Computed values

| Formula | System | Functional | Remark | Minimum harmonic wavenumber among the band's modes [cm⁻¹] | Upper end of the band's harmonic frequency range [cm⁻¹] |
|---|---|---|---|---|---|
| alpha-cristobalite SiO2 (101) surface carrying 4.9 × 10¹⁴ single silanols/cm² | band of the rock of CH3 bonded to C (mixed with the C-C stretch of CH3 bonded to C; the 3rd highest in wavenumber of 5 such; 6 modes per cell) at the reacting site after the step O-H* + Hf(OiPr)4 → O-Hf(OiPr)3* + iPrOH, 1.6 nm² surface cell | r2SCAN+rVV10 | such values missed their lab check in r2SCAN+rVV10; the product may have lower forms | 920 | 937 |